Simulation summary

## TiN(100)-supported Fe_2 cluster (bare support), most stable configuration found, no reaction with the surface
RPBE results
remark: the same calculation in r2SCAN+rVV10 missed its lab check
cluster binding energy per atom vs. separated adatoms on the surface (positive = bound): 0.53 eV
detachment energy of one atom to an isolated adatom: 1.06 eV
energy per atom relative to the bulk metal: 1.88 eV
Eb/n relative to isolated gas-phase atoms (positive = bound): 2.39 eV

## Al_6 cluster on the bare buckled-dimer Si(100) surface in its p(2×2) cell, most stable configuration found, no reaction with the surface
r2SCAN+rVV10 results
remark: this method missed its lab check; the flat form isn't level
cluster binding energy per atom vs. separated adatoms on the surface (positive = bound): 0.46 eV
detachment energy of one atom to an isolated adatom: -0.25 eV
energy per atom relative to the bulk metal: 0.00 eV
Eb/n relative to isolated gas-phase atoms (positive = bound): 3.74 eV
binding energy relative to separate adsorbed clusters of 4 and 2 atoms (positive if bound): -0.33 eV
binding energy relative to separate adsorbed clusters of 3 and 3 atoms (positive if bound): -0.98 eV

## Ir_4 on single-layer MoS2, most stable configuration found, no reaction with the surface
DFT-PBEsol results
remark: the same calculation in r2SCAN+rVV10 missed its lab check
cluster binding energy per atom vs. separated adatoms on the surface (positive = bound): 1.28 eV
energy per atom relative to the bulk metal: 3.01 eV
Eb/n relative to isolated gas-phase atoms (positive = bound): 5.36 eV

## TiC(100)-supported Rh_6 cluster (bare support), most stable configuration found, no reaction with the surface
r2SCAN+rVV10 results
remark: this method missed its lab check; a larger cell may hold a lower, longer shape; the program warned about an electronic state
cluster binding energy per atom vs. separated adatoms on the surface (positive = bound): 0.75 eV
energy per atom relative to the bulk metal: 0.88 eV
Eb/n relative to isolated gas-phase atoms (positive = bound): 4.91 eV

## adsorbed cobalt cluster of 6 atoms on the clean Ta-terminated θ-TaN(0001) surface, most stable configuration found, no reaction with the surface
RPBE results
remark: the same calculation in r2SCAN+rVV10 missed its lab check
cluster binding energy per atom vs. separated adatoms on the surface (positive = bound): 0.01 eV
detachment energy of one atom to an isolated adatom: 0.22 eV
energy per atom relative to the bulk metal: -0.08 eV
Eb/n relative to isolated gas-phase atoms (positive = bound): 4.44 eV
binding energy relative to separate adsorbed clusters of 4 and 2 atoms (positive if bound): 0.36 eV
binding energy relative to separate adsorbed clusters of 3 and 3 atoms (positive if bound): 0.28 eV

## Ag3/Ru(0001), most stable configuration found, no reaction with the surface
DFT-PBEsol results
remark: the same calculation in r2SCAN+rVV10 missed its lab check
cluster binding energy per atom vs. separated adatoms on the surface (positive = bound): 0.12 eV
detachment energy of one atom to an isolated adatom: 0.24 eV
energy per atom relative to the bulk metal: 0.01 eV
Eb/n relative to isolated gas-phase atoms (positive = bound): 3.08 eV

## a 2-atom Sb cluster on monolayer WSe2, lowest form found, unreacted with the surface
HSE06+D3(BJ)//r2SCAN+rVV10 results
remark: the same calculation in r2SCAN+rVV10 missed its lab check
cluster binding energy per atom vs. separated adatoms on the surface (positive = bound): 1.27 eV
detachment energy of one atom to an isolated adatom: 2.55 eV
Eb/n relative to isolated gas-phase atoms (positive = bound): 1.77 eV

## W ad-cluster of 3 atoms on W(110), most stable configuration found, no reaction with the surface
DFT-PBEsol results
remark: the same calculation in r2SCAN+rVV10 missed its lab check
cluster binding energy per atom vs. separated adatoms on the surface (positive = bound): 0.30 eV
detachment energy of one atom to an isolated adatom: 0.54 eV
energy per atom relative to the bulk metal: 1.22 eV
Eb/n relative to isolated gas-phase atoms (positive = bound): 7.92 eV

## Ir_2/β-Mo2N(001) (bare surface), most stable configuration found, no reaction with the surface
r2SCAN+rVV10 results
remark: this method missed its lab check; rests on an intact structure that is metastable against reacting with the surface; the slab's magnetism may be an artefact
cluster binding energy per atom vs. separated adatoms on the surface (positive = bound): -0.35 eV
detachment energy of one atom to an isolated adatom: -0.70 eV
energy per atom relative to the bulk metal: 1.51 eV
Eb/n relative to isolated gas-phase atoms (positive = bound): 6.07 eV

## 3-atom Cu cluster on α-cristobalite SiO2(101) at 4.9 Cl nm⁻², most stable configuration found, no reaction with the surface
rev-vdW-DF2 results
remark: the same calculation in r2SCAN+rVV10 missed its lab check
cluster binding energy per atom vs. separated adatoms on the surface (positive = bound): 1.31 eV
detachment energy of one atom to an isolated adatom: 1.39 eV
energy per atom relative to the bulk metal: 2.11 eV
Eb/n relative to isolated gas-phase atoms (positive = bound): 1.49 eV

## a 4-atom Ta cluster on monolayer WS2, lowest form found, unreacted with the surface
HSE06+D3(BJ)//r2SCAN+rVV10 results
remark: the same calculation in r2SCAN+rVV10 missed its lab check; rests on an intact structure that is metastable against reacting with the surface; the program warned about an electronic state
cluster binding energy per atom vs. separated adatoms on the surface (positive = bound): 2.80 eV
Eb/n relative to isolated gas-phase atoms (positive = bound): 5.09 eV

## rhodium cluster (n = 3) on a bare monoclinic-phase HfO2(-111) substrate, most stable configuration found, no reaction with the surface
DFT-PBEsol results
remark: the same calculation in r2SCAN+rVV10 missed its lab check; rests on an intact structure that is metastable against reacting with the surface
cluster binding energy per atom vs. separated adatoms on the surface (positive = bound): 0.88 eV
detachment energy of one atom to an isolated adatom: 0.99 eV